Relaxed structures from a DFT study of Bi on Ge's site at the Lomer edge dislocation in Ge (Fd-3m)

They can include metastable forms and reference structures, such as a clean host or a free molecule. Learned potentials proposed many of the starting structures, and made any amorphous part.

The defect in the dipole's cell (BiGe559, charge +1), relaxed in r2SCAN:
560
Lattice="19.962 -20.1924 -2.0262 19.9653 20.1924 1.9898 0 0 16.0607" pbc="T T T"
Ge 26.379 -4.989 -0.053
Ge 30.65 -4.821 -0.069
Ge 20.051 -18.035 -0.018
Ge 22.154 -16.591 -0.021
Ge 18.174 -16.549 -0.018
Ge 20.485 -12.274 -0.019
Ge 24.498 -12.274 -0.024
Ge 16.584 -12.213 -0.014
Ge 12.658 -12.085 -0.012
Ge 26.568 -10.853 -0.027
Ge 10.644 -10.762 -0.01
Ge 14.661 -10.764 -0.014
Ge 18.557 -10.795 -0.016
Ge 22.495 -10.826 -0.023
Ge 8.648 -6.774 -0.008
Ge 12.64 -6.773 -0.012
Ge 16.514 -6.61 -0.015
Ge 20.384 -6.497 -0.021
Ge 24.406 -6.476 -0.036
Ge 28.562 -6.318 -0.021
Ge 32.697 -6.341 -0.044
Ge 10.643 -5.474 -0.01
Ge 6.785 -5.265 -0.009
Ge 14.504 -5.266 -0.012
Ge 18.348 -5.058 -0.018
Ge 22.323 -5.038 -0.024
Ge 34.839 -4.966 -0.039
Ge 9.398 -1.312 -0.01
Ge 11.889 -1.312 -0.011
Ge 5.639 -0.822 -0.005
Ge 15.645 -0.821 -0.016
Ge 1.612 -0.746 -0.003
Ge 19.671 -0.745 -0.02
Ge 23.698 -0.69 -0.034
Ge 37.505 -0.692 -0.038
Ge 33.41 -0.548 -0.046
Ge 19.692 -19.443 1.99
Ge 22.334 -15.158 1.987
Ge 18.354 -15.133 1.991
Ge 20.393 -13.701 1.988
Ge 24.424 -13.74 1.984
Ge 16.516 -13.583 1.993
Ge 10.645 -9.427 1.997
Ge 14.66 -9.425 1.994
Ge 18.555 -9.401 1.992
Ge 22.493 -9.375 1.985
Ge 26.566 -9.351 1.982
Ge 30.615 -9.343 1.979
Ge 8.632 -8.103 1.999
Ge 12.656 -8.102 1.996
Ge 16.585 -7.98 1.993
Ge 20.483 -7.922 1.989
Ge 24.495 -7.928 1.984
Ge 28.585 -7.841 1.981
Ge 10.643 -4.175 1.998
Ge 6.874 -3.906 1.999
Ge 14.414 -3.906 1.996
Ge 18.155 -3.643 1.99
Ge 22.115 -3.61 1.986
Ge 26.095 -3.6 1.983
Ge 35.018 -3.518 1.976
Ge 30.893 -3.387 1.979
Ge 8.873 -2.598 1.998
Ge 12.414 -2.6 1.997
Ge 5.199 -2.218 2.003
Ge 16.086 -2.217 1.992
Ge 20.023 -2.151 1.99
Ge 24.005 -2.096 1.986
Ge 37.184 -2.109 1.972
Bi 28.313 -1.998 1.983
Ge 33.089 -1.962 1.976
Ge 8.275 1.97 2.001
Ge 13.012 1.97 1.994
Ge 4.107 2.112 2.005
Ge 17.178 2.114 1.99
Ge 21.196 2.161 1.987
Ge 25.141 2.248 1.985
Ge 36.066 2.224 1.974
Ge 28.828 2.611 1.979
Ge 32.38 2.601 1.979
Ge 10.642 3.239 1.998
Ge 6.304 3.495 2.001
Ge 14.981 3.496 1.994
Ge 19.092 3.605 1.99
Ge 23.064 3.656 1.987
Ge 26.829 3.92 1.981
Ge 34.384 3.905 1.977
Ge 30.609 4.178 1.979
Ge 8.621 7.824 1.999
Ge 12.674 7.823 1.996
Ge 16.757 7.917 1.993
Ge 20.766 7.924 1.988
Ge 24.667 7.985 1.983
Ge 28.598 8.106 1.981
Ge 10.647 9.33 1.996
Ge 14.688 9.338 1.994
Ge 18.755 9.371 1.991
Ge 22.695 9.403 1.985
Ge 26.593 9.428 1.983
Ge 24.741 13.583 1.983
Ge 16.847 13.731 1.991
Ge 20.87 13.699 1.989
Ge 22.906 15.134 1.986
Ge 18.931 15.157 1.989
Ge 20.051 -18.035 3.998
Ge 22.155 -16.591 3.994
Ge 18.175 -16.548 3.998
Ge 20.485 -12.274 3.997
Ge 24.498 -12.274 3.992
Ge 16.584 -12.213 4.001
Ge 12.658 -12.086 4.002
Ge 26.568 -10.853 3.991
Ge 10.645 -10.762 4.005
Ge 14.661 -10.764 4.001
Ge 18.557 -10.795 3.999
Ge 22.495 -10.826 3.994
Ge 8.648 -6.773 4.007
Ge 12.641 -6.772 4.003
Ge 16.514 -6.61 4.001
Ge 20.384 -6.497 3.997
Ge 24.406 -6.477 4.004
Ge 28.562 -6.318 3.982
Ge 32.698 -6.341 4
Ge 10.644 -5.474 4.005
Ge 6.785 -5.265 4.007
Ge 14.504 -5.265 4.003
Ge 18.348 -5.058 3.998
Ge 22.324 -5.038 3.998
Ge 26.379 -4.99 4.018
Ge 34.839 -4.965 3.991
Ge 30.65 -4.821 4.027
Ge 9.398 -1.312 4.006
Ge 11.889 -1.312 4.005
Ge 5.64 -0.822 4.011
Ge 15.645 -0.821 4
Ge 1.612 -0.746 4.014
Ge 19.67 -0.745 3.999
Ge 23.698 -0.69 4.007
Ge 37.505 -0.692 3.982
Ge 33.411 -0.548 3.998
Ge 7.866 0.555 4.009
Ge 13.419 0.556 4.002
Ge 3.765 0.695 4.013
Ge 17.518 0.698 3.998
Ge 21.549 0.755 3.996
Ge 35.633 0.83 3.984
Ge 25.536 0.868 4.012
Ge 31.864 1.312 3.988
Ge 29.372 1.354 4.002
Ge 10.645 4.774 4.006
Ge 6.435 4.957 4.009
Ge 14.854 4.957 4.002
Ge 18.918 5.037 3.998
Ge 22.893 5.069 3.996
Ge 26.745 5.276 3.992
Ge 34.47 5.266 3.985
Ge 30.611 5.48 3.987
Ge 8.593 6.306 4.007
Ge 12.695 6.306 4.004
Ge 16.826 6.452 4.001
Ge 20.855 6.499 3.997
Ge 24.732 6.617 3.991
Ge 28.613 6.777 3.99
Ge 32.608 6.777 3.984
Ge 14.696 10.839 4.003
Ge 18.762 10.821 3.999
Ge 22.698 10.796 3.993
Ge 26.595 10.767 3.991
Ge 24.671 12.213 3.991
Ge 16.76 12.269 4.001
Ge 20.77 12.273 3.996
Ge 12.683 12.352 4.004
Ge 19.127 16.587 3.998
Ge 23.095 16.55 3.995
Ge 21.221 18.039 3.995
Ge 27.771 -0.434 4.16
Ge 19.688 -19.444 6.005
Ge 22.334 -15.158 6.003
Ge 18.355 -15.132 6.006
Ge 20.393 -13.7 6.004
Ge 24.424 -13.74 6
Ge 16.517 -13.582 6.009
Ge 10.645 -9.426 6.012
Ge 14.661 -9.424 6.008
Ge 18.554 -9.402 6.007
Ge 22.489 -9.38 6.005
Ge 26.569 -9.348 5.998
Ge 30.611 -9.34 5.995
Ge 8.632 -8.102 6.014
Ge 12.656 -8.102 6.011
Ge 16.585 -7.979 6.008
Ge 20.483 -7.923 6.005
Ge 24.491 -7.936 6.01
Ge 28.584 -7.83 5.999
Ge 10.644 -4.174 6.013
Ge 6.872 -3.905 6.015
Ge 14.417 -3.905 6.011
Ge 18.164 -3.642 6.005
Ge 22.141 -3.603 6.004
Ge 26.251 -3.494 6.004
Ge 34.967 -3.498 5.995
Ge 30.63 -3.234 6.001
Ge 8.872 -2.599 6.013
Ge 12.416 -2.6 6.013
Ge 5.196 -2.219 6.018
Ge 16.092 -2.218 6.007
Ge 20.038 -2.153 6.006
Ge 24.053 -2.111 6.009
Ge 37.159 -2.11 5.989
Ge 28.23 -1.979 6.044
Ge 32.998 -1.971 5.997
Ge 8.275 1.97 6.017
Ge 13.012 1.97 6.01
Ge 4.108 2.112 6.021
Ge 17.179 2.114 6.007
Ge 21.197 2.161 6.006
Ge 25.134 2.248 6.024
Ge 36.068 2.225 5.992
Ge 28.839 2.63 6.014
Ge 32.383 2.601 5.998
Ge 10.643 3.239 6.013
Ge 6.304 3.495 6.017
Ge 14.981 3.496 6.01
Ge 19.093 3.604 6.007
Ge 23.063 3.66 6.009
Ge 26.827 3.918 6
Ge 34.386 3.906 5.993
Ge 30.621 4.189 6.001
Ge 8.621 7.824 6.015
Ge 12.674 7.823 6.012
Ge 16.757 7.918 6.009
Ge 20.766 7.924 6.004
Ge 24.668 7.985 6
Ge 28.598 8.107 5.997
Ge 10.647 9.33 6.015
Ge 14.688 9.338 6.012
Ge 18.755 9.371 6.007
Ge 22.695 9.403 6.001
Ge 26.593 9.428 5.998
Ge 24.741 13.583 5.999
Ge 16.847 13.731 6.011
Ge 20.87 13.699 6.005
Ge 22.906 15.135 6.002
Ge 18.931 15.158 6.007
Ge 20.05 -18.036 8.012
Ge 18.172 -16.55 8.012
Ge 22.154 -16.592 8.009
Ge 20.485 -12.276 8.013
Ge 24.499 -12.274 8.007
Ge 16.584 -12.212 8.016
Ge 12.661 -12.079 8.018
Ge 26.569 -10.851 8.006
Ge 10.645 -10.76 8.02
Ge 14.664 -10.76 8.017
Ge 18.557 -10.795 8.015
Ge 22.494 -10.828 8.011
Ge 8.648 -6.773 8.022
Ge 12.641 -6.772 8.018
Ge 16.515 -6.61 8.016
Ge 20.387 -6.495 8.011
Ge 24.42 -6.457 8.008
Ge 28.557 -6.308 8.004
Ge 32.667 -6.311 8.002
Ge 10.644 -5.474 8.02
Ge 6.784 -5.265 8.022
Ge 14.505 -5.265 8.018
Ge 18.35 -5.058 8.013
Ge 22.328 -5.038 8.011
Ge 26.395 -4.962 8.008
Ge 34.824 -4.961 8.001
Ge 30.611 -4.779 8.005
Ge 9.399 -1.312 8.021
Ge 11.89 -1.312 8.02
Ge 5.638 -0.823 8.026
Ge 15.648 -0.822 8.015
Ge 1.609 -0.747 8.029
Ge 19.678 -0.746 8.014
Ge 23.716 -0.69 8.014
Ge 37.499 -0.692 7.996
Ge 33.396 -0.551 8.003
Ge 27.821 -0.545 8.029
Ge 7.866 0.554 8.024
Ge 13.421 0.555 8.017
Ge 3.763 0.694 8.028
Ge 17.522 0.696 8.013
Ge 21.56 0.751 8.011
Ge 25.589 0.828 8.014
Ge 35.624 0.825 7.997
Ge 29.363 1.315 8.005
Ge 31.856 1.311 8.003
Ge 10.645 4.774 8.021
Ge 6.436 4.957 8.024
Ge 14.854 4.957 8.018
Ge 18.918 5.037 8.014
Ge 22.891 5.072 8.015
Ge 26.745 5.276 8.009
Ge 34.471 5.268 8.001
Ge 30.615 5.487 8.008
Ge 8.593 6.306 8.023
Ge 12.695 6.306 8.02
Ge 16.826 6.452 8.017
Ge 20.853 6.501 8.014
Ge 24.732 6.617 8.008
Ge 28.613 6.778 8.005
Ge 32.612 6.782 8.003
Ge 14.698 10.836 8.024
Ge 18.761 10.821 8.016
Ge 22.698 10.796 8.008
Ge 26.595 10.768 8.006
Ge 24.67 12.214 8.006
Ge 12.685 12.345 8.033
Ge 16.76 12.268 8.019
Ge 20.769 12.274 8.012
Ge 19.111 16.591 8.015
Ge 23.089 16.551 8.01
Ge 21.213 18.038 8.011
Ge 19.688 -19.444 10.02
Ge 22.334 -15.158 10.017
Ge 18.354 -15.134 10.02
Ge 20.391 -13.703 10.018
Ge 24.424 -13.74 10.014
Ge 16.517 -13.583 10.024
Ge 10.645 -9.426 10.028
Ge 14.661 -9.423 10.025
Ge 18.555 -9.401 10.022
Ge 22.495 -9.372 10.016
Ge 26.568 -9.345 10.012
Ge 30.61 -9.337 10.01
Ge 8.632 -8.102 10.03
Ge 12.657 -8.102 10.026
Ge 16.585 -7.979 10.024
Ge 20.484 -7.922 10.019
Ge 24.497 -7.924 10.014
Ge 28.582 -7.829 10.011
Ge 10.644 -4.174 10.028
Ge 6.872 -3.905 10.03
Ge 14.418 -3.905 10.026
Ge 18.166 -3.641 10.02
Ge 22.147 -3.601 10.017
Ge 26.263 -3.494 10.013
Ge 34.958 -3.496 10.007
Ge 30.616 -3.236 10.01
Ge 8.873 -2.599 10.028
Ge 12.416 -2.6 10.027
Ge 5.194 -2.219 10.033
Ge 16.093 -2.218 10.022
Ge 20.042 -2.155 10.02
Ge 24.063 -2.113 10.017
Ge 37.154 -2.111 10.002
Ge 28.237 -1.974 10.013
Ge 32.986 -1.971 10.006
Ge 8.275 1.97 10.032
Ge 13.013 1.97 10.025
Ge 4.107 2.111 10.035
Ge 17.181 2.113 10.021
Ge 21.201 2.159 10.017
Ge 25.149 2.231 10.015
Ge 36.065 2.223 10.004
Ge 28.837 2.608 10.01
Ge 32.382 2.601 10.009
Ge 10.643 3.238 10.028
Ge 6.304 3.494 10.031
Ge 14.982 3.495 10.025
Ge 19.096 3.602 10.021
Ge 23.074 3.649 10.017
Ge 26.832 3.909 10.012
Ge 34.385 3.906 10.008
Ge 30.612 4.178 10.009
Ge 8.62 7.824 10.03
Ge 12.672 7.824 10.028
Ge 16.757 7.917 10.026
Ge 20.764 7.927 10.019
Ge 24.667 7.988 10.014
Ge 28.598 8.109 10.012
Ge 10.645 9.332 10.03
Ge 14.688 9.336 10.03
Ge 18.754 9.372 10.023
Ge 22.694 9.404 10.016
Ge 26.593 9.43 10.013
Ge 24.739 13.584 10.014
Ge 16.836 13.737 10.025
Ge 20.865 13.701 10.02
Ge 22.903 15.135 10.017
Ge 18.925 15.158 10.021
Ge 20.051 -18.035 12.027
Ge 22.155 -16.592 12.024
Ge 18.174 -16.549 12.027
Ge 20.484 -12.276 12.025
Ge 24.498 -12.274 12.021
Ge 16.583 -12.213 12.031
Ge 12.658 -12.086 12.033
Ge 26.569 -10.851 12.019
Ge 10.645 -10.762 12.035
Ge 14.661 -10.764 12.032
Ge 18.556 -10.796 12.029
Ge 22.493 -10.828 12.02
Ge 8.648 -6.773 12.037
Ge 12.641 -6.772 12.034
Ge 16.516 -6.609 12.032
Ge 20.388 -6.495 12.026
Ge 24.42 -6.457 12.021
Ge 28.557 -6.308 12.018
Ge 32.667 -6.311 12.015
Ge 10.643 -5.474 12.036
Ge 6.784 -5.265 12.037
Ge 14.505 -5.265 12.033
Ge 18.35 -5.058 12.028
Ge 22.328 -5.037 12.023
Ge 26.394 -4.963 12.017
Ge 34.824 -4.961 12.012
Ge 30.611 -4.779 12.014
Ge 9.399 -1.312 12.036
Ge 11.89 -1.312 12.035
Ge 5.638 -0.822 12.041
Ge 15.648 -0.821 12.029
Ge 1.609 -0.747 12.043
Ge 19.678 -0.746 12.026
Ge 23.716 -0.69 12.02
Ge 37.499 -0.692 12.009
Ge 33.396 -0.55 12.01
Ge 27.82 -0.545 11.998
Ge 7.866 0.554 12.039
Ge 13.421 0.555 12.032
Ge 3.764 0.694 12.043
Ge 17.522 0.696 12.028
Ge 21.56 0.751 12.023
Ge 25.588 0.828 12.017
Ge 35.624 0.825 12.011
Ge 29.363 1.315 12.015
Ge 31.856 1.311 12.015
Ge 10.645 4.773 12.036
Ge 6.435 4.956 12.039
Ge 14.854 4.957 12.032
Ge 18.919 5.036 12.027
Ge 22.892 5.071 12.019
Ge 26.745 5.276 12.015
Ge 34.471 5.267 12.014
Ge 30.615 5.487 12.011
Ge 8.593 6.305 12.037
Ge 12.695 6.305 12.034
Ge 16.828 6.449 12.031
Ge 20.854 6.5 12.025
Ge 24.732 6.617 12.019
Ge 28.613 6.778 12.018
Ge 32.612 6.782 12.013
Ge 14.689 10.846 12.033
Ge 18.758 10.823 12.03
Ge 22.697 10.797 12.024
Ge 26.594 10.768 12.021
Ge 24.67 12.214 12.022
Ge 16.756 12.271 12.032
Ge 20.767 12.274 12.027
Ge 12.674 12.362 12.035
Ge 19.107 16.592 12.029
Ge 23.087 16.552 12.025
Ge 21.211 18.038 12.026
Ge 19.691 -19.443 14.035
Ge 22.334 -15.158 14.032
Ge 18.354 -15.133 14.035
Ge 20.393 -13.701 14.033
Ge 24.424 -13.74 14.029
Ge 16.516 -13.583 14.039
Ge 10.645 -9.427 14.043
Ge 14.66 -9.425 14.039
Ge 18.554 -9.402 14.037
Ge 22.489 -9.379 14.027
Ge 26.568 -9.348 14.027
Ge 30.611 -9.34 14.024
Ge 8.632 -8.103 14.044
Ge 12.656 -8.102 14.041
Ge 16.584 -7.98 14.038
Ge 20.483 -7.923 14.033
Ge 24.491 -7.936 14.019
Ge 28.583 -7.83 14.023
Ge 10.644 -4.174 14.043
Ge 6.872 -3.905 14.045
Ge 14.417 -3.905 14.041
Ge 18.164 -3.641 14.035
Ge 22.141 -3.603 14.03
Ge 26.25 -3.494 14.021
Ge 34.966 -3.498 14.018
Ge 30.629 -3.234 14.018
Ge 8.873 -2.598 14.043
Ge 12.415 -2.6 14.043
Ge 5.195 -2.219 14.048
Ge 16.092 -2.218 14.037
Ge 20.038 -2.153 14.034
Ge 24.053 -2.111 14.025
Ge 37.159 -2.11 14.016
Ge 28.23 -1.979 13.982
Ge 32.998 -1.971 14.015
Ge 8.275 1.97 14.046
Ge 13.012 1.97 14.039
Ge 17.179 2.114 14.035
Ge 21.197 2.161 14.029
Ge 25.135 2.248 14.006
Ge 36.067 2.224 14.016
Ge 28.839 2.63 14.006
Ge 32.383 2.601 14.02
Ge 10.642 3.238 14.043
Ge 6.304 3.495 14.046
Ge 14.981 3.495 14.04
Ge 19.093 3.603 14.035
Ge 23.064 3.659 14.026
Ge 26.827 3.918 14.023
Ge 34.386 3.906 14.022
Ge 30.621 4.189 14.017
Ge 8.62 7.824 14.044
Ge 12.672 7.824 14.041
Ge 16.758 7.917 14.037
Ge 20.766 7.924 14.033
Ge 24.668 7.985 14.028
Ge 28.598 8.107 14.026
Ge 10.645 9.332 14.042
Ge 14.688 9.336 14.036
Ge 18.755 9.37 14.036
Ge 22.695 9.403 14.03
Ge 26.593 9.428 14.028
Ge 24.739 13.584 14.029
Ge 16.836 13.737 14.038
Ge 20.865 13.701 14.035
Ge 22.903 15.135 14.032
Ge 18.925 15.158 14.035
Ge 4.108 2.112 14.05
Ge 27.771 -0.434 15.867
Ge 13.419 0.556 16.047
Ge 17.518 0.697 16.043
Ge 21.549 0.755 16.038
Ge 35.632 0.829 16.024
Ge 25.537 0.867 16.019
Ge 31.863 1.312 16.03
Ge 29.371 1.354 16.018
Ge 14.854 4.957 16.047
Ge 18.918 5.037 16.042
Ge 22.893 5.069 16.037
Ge 26.745 5.276 16.032
Ge 34.47 5.266 16.03
Ge 30.611 5.48 16.032
Ge 12.695 6.305 16.049
Ge 16.826 6.452 16.046
Ge 20.855 6.499 16.041
Ge 24.732 6.616 16.036
Ge 28.613 6.777 16.033
Ge 32.608 6.777 16.031
Ge 14.698 10.836 16.043
Ge 18.762 10.82 16.044
Ge 22.698 10.796 16.038
Ge 26.595 10.767 16.036
Ge 24.67 12.213 16.036
Ge 12.685 12.345 16.036
Ge 16.76 12.267 16.043
Ge 20.769 12.273 16.041
Ge 19.11 16.591 16.043
Ge 23.089 16.551 16.04
Ge 21.213 18.038 16.04
Ge 7.866 0.555 16.054
Ge 3.765 0.694 16.058
Ge 10.645 4.774 16.051
Ge 6.435 4.957 16.054
Ge 8.593 6.306 16.052
